Calculated properties

the H-elimination step cyclo[C(CHCH₂)CHCHCHCH]* → cyclo[C(CHCH)CHCHCHCH]* + H* on an Rh(100) slab was studied in harmonic transition-state theory on optB88-vdW//rev-vdW-DF2 (remark: the same calculation in rev-vdW-DF2 missed its lab check on barriers), where its 200 °C forward rate constant, log10(k/s⁻¹) equals 7.8, its 300 °C forward rate constant, log10(k/s⁻¹) equals 8.7, its 400 °C forward rate constant, log10(k/s⁻¹) equals 9.3 and its base-10 logarithm of the per-site reverse rate constant in s⁻¹ at 300 °C and unit coverages equals 8.4.
Within harmonic transition-state theory on optB88-vdW//rev-vdW-DF2, the H₂O* → OH* + H* step on the (10-15) facet of Ru precovered with 0.6 p-cymene per nm² (1.69 nm² cell, cymene: p-cymene) (remark: the same calculation in rev-vdW-DF2 missed its lab check on clean surfaces' barriers; the search may have missed a lower arrangement of the layer) is found to have a 200 °C forward rate constant, log10(k/s⁻¹) of 7.6, a 300 °C forward rate constant, log10(k/s⁻¹) of 8.5, a 400 °C forward rate constant, log10(k/s⁻¹) of 9.1 and a base-10 logarithm of the per-site reverse rate constant in s⁻¹ at 300 °C and unit coverages of 0.5.
Within harmonic transition-state theory on rev-vdW-DF2, the reaction IrCp(CO)2* + O* → IrCp(CO)* + CO2* on Ir(100) (remark: this method missed its lab check on barriers; an adsorbate's ring lies on the surface, and has nearly left its metal; the saddle is only one stage's, and another may be higher; DFT didn't follow the whole path) is found to have a log10 of the site-normalized forward rate constant in s⁻¹ at unit coverages, 200 °C of -7.1, a log10 of the site-normalized forward rate constant in s⁻¹ at unit coverages, 300 °C of -3.6, a log10 of the site-normalized forward rate constant in s⁻¹ at unit coverages, 400 °C of -1.1 and a base-10 logarithm of the per-site reverse rate constant in s⁻¹ at 300 °C and unit coverages of 1.3.
Within harmonic transition-state theory on r²SCAN+rVV10//rev-vdW-DF2, bond scission in (CH₃)₂NNH₂* to give N(CH₃)₂* and NH₂* on Mo(110) with a pre-existing CO adlayer of density 10.7 nm⁻² (1.12 nm² cell) (remark: the same calculation in rev-vdW-DF2 missed its lab check on clean surfaces' barriers; may be too fast, as any rise to the separated fragments isn't counted) is found to have a 200 °C forward rate constant, log10(k/s⁻¹) of 3.6, a 300 °C forward rate constant, log10(k/s⁻¹) of 5.4 and a 400 °C forward rate constant, log10(k/s⁻¹) of 6.6.